Crystal	System	Method	Remark	Result
CH3NC* → CH2NC* + H* on W(110)	-	rev-vdW-DF2	not checked against measurements	surface reaction energy ΔE, each adsorbate in its own cell 0.00 eV
decomposition of adsorbed RuCl(CO) to adsorbed RuCl and adsorbed CO on the Ru(0001) surface	-	RPBE//rev-vdW-DF2	this method puts whole depositions too far uphill	surface reaction energy ΔE, each adsorbate in its own cell -0.23 eV
the reaction AlH(CH3)2Br* → AlH(CH3)2* + Br* on Al-terminated Al3Ti(110)	-	RPBE//rev-vdW-DF2	this method puts whole depositions too far uphill	surface reaction energy ΔE, each adsorbate in its own cell -0.13 eV
amorphous SiO2 with 4.1 OH/nm²	reaction O-H* + AlEt3 → O-AlEt2* + C2H6 (AlEt3 = triethylaluminium), supercell area of 1.45 nm²	r²SCAN+rVV10	not checked against measurements; one patch of a glass that a learned potential made; the slab has a lower form	reaction energy to the adsorbed products, relative to the separated reactants -2.95 eV; energy of the separated products relative to the separated reactants -2.68 eV; byproduct desorption energy, E_des 0.27 eV
reaction Mo(N(CH3)2)4* → Mo(CH3NCH2)(N(CH3)2)3* + H* on Mo(111)	-	r²SCAN+rVV10//rev-vdW-DF2	this method puts whole depositions too far uphill	surface reaction energy ΔE, each adsorbate in its own cell -1.22 eV
CH3N(CH2)CH3* → CH3N(CH)CH3* + H* on Rh(111)	-	optB88-vdW//rev-vdW-DF2	not checked against measurements	surface reaction energy ΔE, each adsorbate in its own cell -0.08 eV
amorphous Si3N4 with 4.3 NH2 and 4.3 NH per nm²	reaction [C5H7O2]* + HfCp2Cl2 → Cl* + [C5H7O2]Hf(C5H5)2Cl (HfCp2Cl2 = dichlorobis(cyclopentadienyl)hafnium) at a full inhibitor layer of acetylacetone (enol) (bound by Hacac + NH2* → C5H7O2* + NH3; 3.4 per nm²), less one molecule per cell,, 1.16 nm² cell	rev-vdW-DF2//r²SCAN+rVV10	not checked against measurements; its edge-sharing tetrahedra may be unusually reactive; one patch of a glass that a learned potential made; the slab has a lower form	energy of the separated products relative to the separated reactants 0.75 eV
(111) surface of iridium carrying 1.0 Br per nm² on the terrace	etch step *IrBr2 + *Br → IrBr3(g) (the Ir is an adatom, and takes Br from the terrace), cell area 1.02 nm²	rev-vdW-DF2//r²SCAN+rVV10	not checked against measurements	energy of reaction forming the adsorbed product, lowest-energy structure found -0.02 eV
H-covered Si(111) with one adatom bound to each topmost Si	etch step (*Si)Si(OH)3 + H2O(g) + NH3(g) → *SiH + NH3(g) + Si(OH)4(g) (H2O breaking the last Si-Si back bond, with NH3 as the proton's relay; once the site has reacted with 2 H2O), in-plane cell area of 1.15 nm²	HSE06-D3(BJ)//r²SCAN+rVV10	not checked against measurements; may include the relief of strain in an etched pit	energy of the separated products relative to the separated reactants -1.22 eV; energy of reaction from infinitely separated reactants to surface-bound products prior to desorption -1.85 eV; total desorption energy of the two gaseous products 0.63 eV
Mo(PF3)5(a) → Mo(PF3)4(a) + PF3(a) at the Si-terminated MoSi2(112) surface, tetragonal polymorph	-	RPBE//rev-vdW-DF2	this method puts whole depositions too far uphill; the surface itself rearranges	surface reaction energy ΔE, each adsorbate in its own cell 0.41 eV
SiBrI2* → SiBrI* + I* on the Si-terminated NbSi2(10-12) surface	-	RPBE//rev-vdW-DF2	not checked against measurements	surface reaction energy ΔE, each adsorbate in its own cell -0.47 eV
CH3NHCCH2* → CH2CNHCH2* + H* on Co(0001)	-	optB88-vdW//rev-vdW-DF2	not checked against measurements	surface reaction energy ΔE, each adsorbate in its own cell 0.12 eV
clean (100) surface of TiN	reaction BuSH → SBu* + H* (by S-H scission, on the surface's metal atoms; BuSH = butanethiol), supercell area of 1.16 nm²	r²SCAN+rVV10	not checked against measurements	reaction energy to the adsorbed products, relative to the separated reactants -1.40 eV
the reaction AlF3* → AlF2* + F* on Al/Rh-terminated RhAl(110)	-	rev-vdW-DF2	this method puts whole depositions too far uphill	surface reaction energy ΔE, each adsorbate in its own cell 0.57 eV